| Formula | System | Method | Remark | Change in adsorption energy from the clean surface (positive if weaker) [eV] |
|---|---|---|---|---|
| N(CH3)3 adsorbed on Rh(111) precovered with 9.9 AlCl per nm² | 1.01 nm² cell | r²SCAN+rVV10//rev-vdW-DF2 | the same calculation in rev-vdW-DF2 missed its lab check on clean surfaces; the slab's lower magnetic state isn't used; it binds differently on the clean surface | 1.19 |
| O* on EtCp-precovered Ir(111) (1.9 EtCp/nm²) | cell cross-section 1.61 nm^2 | r²SCAN+rVV10//rev-vdW-DF2 | the same calculation in rev-vdW-DF2 missed its lab check on clean surfaces; the clean surface's cell may differ in width | -0.04 |
| H2 adsorbed on the Ru(10-15) surface with 2.4 preadsorbed Cp ligands per nm² | cell cross-section 1.69 nm^2 | rev-vdW-DF2 | this method missed its lab check on clean surfaces; it may split as it lands; the search may have missed a lower arrangement of the layer; the clean surface's cell may differ in width | 0.07 |
| adsorbed MoO2Cl2 on Mo(110) with preadsorbed CH3 at 3.6 per nm² | cell cross-section 1.12 nm^2 | rev-vdW-DF2 | this method missed its lab check on clean surfaces; it may split as it lands | 0.55 |
| Cp adsorbed on Al/Ni-terminated NiAl(110) precovered with 2.4 Ni(Cp) per nm² | cell cross-section 1.64 nm^2 | RPBE//rev-vdW-DF2 | the same calculation in rev-vdW-DF2 missed its lab check on clean surfaces; the clean surface's cell may differ in width | 1.24 |
| SiH3Cl on the Si-terminated tetragonal MoSi2(112) surface at an initial Mo coverage of 19.4 atoms/nm² | cell cross-section 1.24 nm^2 | rev-vdW-DF2 | this method missed its lab check on clean surfaces; an adsorbed state may be short-lived; it may split as it lands; it binds differently on the clean surface | -0.58 |
| Al(CH3CH(CH2)CH3)3 adsorbed on Al-terminated RuAl(100) precovered with 14.9 Al per nm² | cell cross-section 1.61 nm^2 | optB88-vdW//rev-vdW-DF2 | the same calculation in rev-vdW-DF2 missed its lab check on clean surfaces; an adsorbed state may be short-lived; the layer is metastable; it binds differently on the clean surface | 0.27 |